Compound; Space group; System; Method; Remark; Formation energy [eV/atom]; experimental value
Sn3Pt2S10; #12; atomically thin sheet, 1 layer thick; SevenNet-0+D3(BJ) (machine-learned potential); -; -0.40; -
Y4InSe3; #139; -; r2SCAN+rVV10; -; -1.72; -
NbRu5Si4; #123; -; PET-OMAD-S (machine-learned potential); -; -0.65; -
ZrCoGe; #62; -; optPBE-vdW; doubtful: it includes the strain energy of another functional's geometry; -0.69; -
cubic La2O3; Ia-3; -; PBEsol+D3; -; -3.57; La2O3 (A-type, P-3m1): formation enthalpy -1794 kJ/mol
ZrICl; #12; -; rVV10; -; -1.52; -
La2AuGe; #123; -; MACE-MPA-0 (machine-learned potential); -; -0.75; -
Mg3YSc3; #176; -; DFT (LDA); doubtful: it includes the strain energy of another functional's geometry; 0.03; -
Sc4Tl3InSe8; #166; -; DFT (LDA); doubtful: it includes the strain energy of another functional's geometry; -1.29; -
TaNbO5; #11; -; vdW-DF-cx; doubtful: it includes the strain energy of another functional's geometry; -2.86; -
BaHfAs2; #166; -; PET-OMat-S (machine-learned potential); -; -1.03; -
Hf2SiAsTe2; #115; atomically thin sheet, 1 layer thick; rVV10; -; -0.56; -
MnIrCl6; #5; atomically thin sheet, 1 layer thick; rev-vdW-DF2; -; -0.81; -
SrMgNiGa; R3m; -; SevenNet-l3i5 (machine-learned potential); -; -0.27; -
Ir2SbAsTe2; #4; -; DFT-PBEsol; doubtful: two programs disagree under PBEsol; -0.42; -
Pd5Cu4; #139; -; DFT-r2SCAN; -; -0.09; -
ZnTiO3; #36; -; DFT (LDA); doubtful: it includes the strain energy of another functional's geometry; -2.69; ZnTiO3 (R-3): formation enthalpy -309.1 kcal/mol, or -2.681 eV/atom (298 K)
Sc5HfN6; #12; -; PET-OMat-S (machine-learned potential); -; -2.01; -
CaNbO3; #161; -; DFT-HSE06; doubtful: it includes the strain energy of another functional's geometry; -2.82; -
Ba2Ru7O18; P-1; -; DFT-PBEsol; doubtful; -1.41; -
TlGeSbBr6; P312; -; DFT-PBEsol; -; -0.77; -
GaAl4N2As3; #160; -; DFT-r2SCAN; -; -0.47; -
V2TiO5; #63; -; DFT-PBEsol; -; -2.58; -
Zr2VTe4; C2/m; -; BEEF-vdW; doubtful: it includes the strain energy of another functional's geometry; -0.70; -